Calculated properties

PBEsol ΔSCF on r²SCAN+rVV10 geometries gives a surface Hf atom (bonded to 6 O, and to Cl of the adsorbate; 3.1 Å below the adsorbate-free surface's top heavy atom) beside intact adsorbed InCl3 on non-crystalline HfO2 carrying 6.7 OH per nm² of surface (at a coverage of 0.84/nm²) (remark: its lab check passed, but had no case like this; one small patch, and a learned potential made the glass; less sure for a transition metal in a compound) a Hf 4f7/2 chemical shift referenced to the substrate's own Hf 4f7/2 line of 0.59 eV.